clean ruthenium (0001) surface, (tert-butylimido)tris(dimethylamido)tantalum adsorbed on a full inhibitor layer of aniline (bound by aniline → C6H6N* + ½ H2; 1.9 per nm²), slab cell with a surface area of 1.57 nm² by transition-state theory on rev-vdW-DF2//r2SCAN+rVV10 (remark: not checked against measurements; with estimated vibrations) -> Arrhenius activation energy of molecular desorption at 250 °C 0.83 eV, 150 °C rate constant for desorption as the intact molecule, as log10(k/s⁻¹) 9.8, 250 °C rate constant for desorption as the intact molecule, as log10(k/s⁻¹) 11.8, 350 °C rate constant for desorption as the intact molecule, as log10(k/s⁻¹) 13.0
clean copper (111) surface, butylphosphonic acid adsorbed, slab cell with a surface area of 1.48 nm² by transition-state theory on optB88-vdW//r2SCAN+rVV10 (remark: not checked against measurements) -> Arrhenius activation energy of molecular desorption at 250 °C 1.12 eV, 150 °C rate constant for desorption as the intact molecule, as log10(k/s⁻¹) 5.2, 250 °C rate constant for desorption as the intact molecule, as log10(k/s⁻¹) 7.8, 350 °C rate constant for desorption as the intact molecule, as log10(k/s⁻¹) 9.5, 450 °C rate constant for desorption as the intact molecule, as log10(k/s⁻¹) 10.7
a-Si₃N₄ with an areal density of 4.3 per nm² for NH₂ and 4.3 per nm² for NH, tricarbonyl(trimethylenemethane)ruthenium adsorbed on a full inhibitor layer of pivalic acid (bound by tBuCOOH + NH2* → C5H9O2* + NH3; 3.4 per nm²), less one molecule per cell,, slab cell with a surface area of 1.16 nm² by transition-state theory on optB88-vdW//r2SCAN+rVV10 (remark: not checked against measurements; one patch of a glass that a learned potential made; the slab has a lower form; with estimated vibrations) -> Arrhenius activation energy of molecular desorption at 250 °C 0.86 eV, 150 °C rate constant for desorption as the intact molecule, as log10(k/s⁻¹) 7.3, 250 °C rate constant for desorption as the intact molecule, as log10(k/s⁻¹) 9.3, 350 °C rate constant for desorption as the intact molecule, as log10(k/s⁻¹) 10.6
clean tungsten (110) surface, tetrakis(dimethylamido)molybdenum adsorbed on a full inhibitor layer of (dimethylamino)trimethylsilane (bound by SiMe3(NMe2) → SiC5H14N* + ½ H2; 2.0 per nm²), less one molecule per cell,, slab cell with a surface area of 1.48 nm² by transition-state theory on r2SCAN+rVV10 (remark: not checked against measurements; with estimated vibrations) -> Arrhenius activation energy of molecular desorption at 250 °C 3.03 eV, base-10 logarithm of the Arrhenius A factor for non-dissociative desorption in s⁻¹ at 250 °C 23.1, 150 °C rate constant for desorption as the intact molecule, as log10(k/s⁻¹) -12.9, 250 °C rate constant for desorption as the intact molecule, as log10(k/s⁻¹) -6.0, 350 °C rate constant for desorption as the intact molecule, as log10(k/s⁻¹) -1.4
clean molybdenum (110) surface, diethylzinc adsorbed on a full inhibitor layer of (dimethylamino)trimethylsilane (bound by SiMe3(NMe2) → SiC5H14N* + ½ H2; 2.0 per nm²), less one molecule per cell,, slab cell with a surface area of 1.54 nm² by transition-state theory on r2SCAN+rVV10 (remark: not checked against measurements; with estimated vibrations) -> Arrhenius activation energy of molecular desorption at 250 °C 2.05 eV, base-10 logarithm of the Arrhenius A factor for non-dissociative desorption in s⁻¹ at 250 °C 17.8, 150 °C rate constant for desorption as the intact molecule, as log10(k/s⁻¹) -6.6, 250 °C rate constant for desorption as the intact molecule, as log10(k/s⁻¹) -2.0, 350 °C rate constant for desorption as the intact molecule, as log10(k/s⁻¹) 1.2
amorphous Al₂O₃ with 7.2 × 10¹⁴ F atoms/cm², MoO2Cl2 adsorbed on a full inhibitor layer of aniline (bound by aniline → aniline*; 0.9 per nm²), slab cell with a surface area of 1.11 nm² by transition-state theory on rev-vdW-DF2//r2SCAN+rVV10 (remark: not checked against measurements; one patch of a glass that a learned potential made; the slab has a lower form; with estimated vibrations) -> Arrhenius activation energy of molecular desorption at 400 °C 0.68 eV, 250 °C rate constant for desorption as the intact molecule, as log10(k/s⁻¹) 10.6, 400 °C rate constant for desorption as the intact molecule, as log10(k/s⁻¹) 12.1, 550 °C rate constant for desorption as the intact molecule, as log10(k/s⁻¹) 13.0
OH-functionalized 4H-SiC(0001) with one group on each top-layer Si atom, aniline adsorbed, slab cell with a surface area of 0.98 nm² by transition-state theory on rev-vdW-DF2//r2SCAN+rVV10 (remark: not checked against measurements; on the hexagonally stacked one of this polytype's two terraces) -> Arrhenius activation energy of molecular desorption at 250 °C 0.45 eV, 150 °C rate constant for desorption as the intact molecule, as log10(k/s⁻¹) 11.6, 250 °C rate constant for desorption as the intact molecule, as log10(k/s⁻¹) 12.6
clean C54-TiSi₂(001) surface, MoCl5 adsorbed on a full inhibitor layer of trimethoxy(propyl)silane (bound by Si(nPr)(OMe)3 → SiC5H13O2* + CH3O*; 1.3 per nm²), slab cell with a surface area of 1.57 nm² by transition-state theory on r2SCAN+rVV10 (remark: not checked against measurements; the inhibitors move aside, over an unknown barrier; the slab has a lower form; with estimated vibrations) -> Arrhenius activation energy of molecular desorption at 400 °C 5.22 eV, base-10 logarithm of the Arrhenius A factor for non-dissociative desorption in s⁻¹ at 400 °C 19.4, 250 °C rate constant for desorption as the intact molecule, as log10(k/s⁻¹) -30.9, 400 °C rate constant for desorption as the intact molecule, as log10(k/s⁻¹) -19.7, 550 °C rate constant for desorption as the intact molecule, as log10(k/s⁻¹) -12.6
bare TiN(100), MoO2Cl2 adsorbed on a full inhibitor layer of aniline (bound by aniline → C6H6N* + ½ H2; 4.5 per nm²), less one molecule per cell,, 1.78 nm² cell by transition-state theory on optB88-vdW//r2SCAN+rVV10 (remark: not checked against measurements; with estimated vibrations) -> Arrhenius activation energy of molecular desorption at 400 °C 3.65 eV, 250 °C rate constant for desorption as the intact molecule, as log10(k/s⁻¹) -16.1, 400 °C rate constant for desorption as the intact molecule, as log10(k/s⁻¹) -8.3, 550 °C rate constant for desorption as the intact molecule, as log10(k/s⁻¹) -3.3
clean platinum (111) surface, MoO2Cl2 adsorbed on a full inhibitor layer of 3-hexyne (bound by hexyne → C6H9* + ½ H2; 3.0 per nm²), slab cell with a surface area of 1.67 nm² by transition-state theory on r2SCAN+rVV10 (remark: not checked against measurements; with estimated vibrations) -> Arrhenius activation energy of molecular desorption at 400 °C 0.58 eV, base-10 logarithm of the Arrhenius A factor for non-dissociative desorption in s⁻¹ at 400 °C 16.4, 250 °C rate constant for desorption as the intact molecule, as log10(k/s⁻¹) 10.8, 400 °C rate constant for desorption as the intact molecule, as log10(k/s⁻¹) 12.1, 550 °C rate constant for desorption as the intact molecule, as log10(k/s⁻¹) 12.8
a-InGaZnO₄ with an OH site density of 6.9 sites/nm², tetrakis(dimethylamido)hafnium adsorbed, slab cell with a surface area of 1.16 nm² by transition-state theory on optB88-vdW//r2SCAN+rVV10 (remark: not checked against measurements; a lower, reacted state exists; one patch of a glass that a learned potential made; the slab has a lower form) -> Arrhenius activation energy of molecular desorption at 250 °C 2.73 eV, 150 °C rate constant for desorption as the intact molecule, as log10(k/s⁻¹) -9.6, 250 °C rate constant for desorption as the intact molecule, as log10(k/s⁻¹) -3.3, 350 °C rate constant for desorption as the intact molecule, as log10(k/s⁻¹) 0.9, 450 °C rate constant for desorption as the intact molecule, as log10(k/s⁻¹) 3.9
a-SiO₂ with an OH site density of 4.1 sites/nm², GaCl3 adsorbed, slab cell with a surface area of 1.45 nm² by transition-state theory on HSE06-D3(BJ)//r2SCAN+rVV10 (remark: not checked against measurements; one patch of a glass that a learned potential made; the slab has a lower form) -> Arrhenius activation energy of molecular desorption at 250 °C 1.26 eV, 150 °C rate constant for desorption as the intact molecule, as log10(k/s⁻¹) 1.8, 250 °C rate constant for desorption as the intact molecule, as log10(k/s⁻¹) 4.7, 350 °C rate constant for desorption as the intact molecule, as log10(k/s⁻¹) 6.7, 450 °C rate constant for desorption as the intact molecule, as log10(k/s⁻¹) 8.1
a-HfO₂ with an OH site density of 6.7 sites/nm², dichlorobis(cyclopentadienyl)hafnium adsorbed on a full inhibitor layer of (dimethylamino)trimethylsilane (bound by SiMe3(NMe2) + H* → SiC3H9* + C2H7N; 2.5 per nm²), slab cell with a surface area of 1.19 nm² by transition-state theory on ωB97M-V//r2SCAN+rVV10 (remark: not checked against measurements; one patch of a glass that a learned potential made; with estimated vibrations) -> Arrhenius activation energy of molecular desorption at 250 °C 0.84 eV, 150 °C rate constant for desorption as the intact molecule, as log10(k/s⁻¹) 7.7, 250 °C rate constant for desorption as the intact molecule, as log10(k/s⁻¹) 9.6, 350 °C rate constant for desorption as the intact molecule, as log10(k/s⁻¹) 10.9
a-Ta₂O₅ with an OH site density of 4.7 sites/nm², dimethylbis(methylcyclopentadienyl)hafnium adsorbed, slab cell with a surface area of 1.27 nm² by transition-state theory on rev-vdW-DF2//r2SCAN+rVV10 (remark: not checked against measurements; one patch of a glass that a learned potential made; the slab has a lower form) -> Arrhenius activation energy of molecular desorption at 250 °C 1.08 eV, 150 °C rate constant for desorption as the intact molecule, as log10(k/s⁻¹) 5.5, 250 °C rate constant for desorption as the intact molecule, as log10(k/s⁻¹) 8.0, 350 °C rate constant for desorption as the intact molecule, as log10(k/s⁻¹) 9.6, 450 °C rate constant for desorption as the intact molecule, as log10(k/s⁻¹) 10.8
hydroxylated m-ZrO₂(-111) with 4.5 × 10¹⁴ bridging OH/cm², Mo(CO)6 adsorbed, slab cell with a surface area of 1.33 nm² by transition-state theory on HSE06-D3(BJ)//r2SCAN+rVV10 (remark: not checked against measurements) -> Arrhenius activation energy of molecular desorption at 250 °C 0.72 eV, 150 °C rate constant for desorption as the intact molecule, as log10(k/s⁻¹) 8.5, 250 °C rate constant for desorption as the intact molecule, as log10(k/s⁻¹) 10.1, 350 °C rate constant for desorption as the intact molecule, as log10(k/s⁻¹) 11.2, 450 °C rate constant for desorption as the intact molecule, as log10(k/s⁻¹) 12.0
bare Si0.5Ge0.5(100), with buckled dimers (p(2×2)), GeCl4 adsorbed, 1.22 nm² cell by transition-state theory on HSE06-D3(BJ)//r2SCAN+rVV10 (remark: not checked against measurements; one random arrangement of the alloy) -> Arrhenius activation energy of molecular desorption at 250 °C 0.57 eV, 150 °C rate constant for desorption as the intact molecule, as log10(k/s⁻¹) 8.9, 250 °C rate constant for desorption as the intact molecule, as log10(k/s⁻¹) 10.2, 350 °C rate constant for desorption as the intact molecule, as log10(k/s⁻¹) 11.1, 450 °C rate constant for desorption as the intact molecule, as log10(k/s⁻¹) 11.7
native oxide of molybdenum, modeled as amorphous MoO₃ with 4.1 OH per nm², trimethoxy(propyl)silane adsorbed, slab cell with a surface area of 1.46 nm² by transition-state theory on HSE06-D3(BJ)//r2SCAN+rVV10 (remark: not checked against measurements; one patch of a glass that a learned potential made) -> Arrhenius activation energy of molecular desorption at 250 °C 1.00 eV, 150 °C rate constant for desorption as the intact molecule, as log10(k/s⁻¹) 7.8, 250 °C rate constant for desorption as the intact molecule, as log10(k/s⁻¹) 10.1, 350 °C rate constant for desorption as the intact molecule, as log10(k/s⁻¹) 11.6, 450 °C rate constant for desorption as the intact molecule, as log10(k/s⁻¹) 12.7
a-TiO₂ with an OH site density of 4.1 sites/nm², bis(ethylcyclopentadienyl)ruthenium adsorbed on a full inhibitor layer of butanethiol (bound by BuSH + OH* → C4H9S* + H2O; 2.7 per nm²), slab cell with a surface area of 1.46 nm² by transition-state theory on optB88-vdW//r2SCAN+rVV10 (remark: not checked against measurements; one patch of a glass that a learned potential made; with estimated vibrations) -> Arrhenius activation energy of molecular desorption at 250 °C 1.03 eV, 150 °C rate constant for desorption as the intact molecule, as log10(k/s⁻¹) 5.9, 250 °C rate constant for desorption as the intact molecule, as log10(k/s⁻¹) 8.3, 350 °C rate constant for desorption as the intact molecule, as log10(k/s⁻¹) 9.9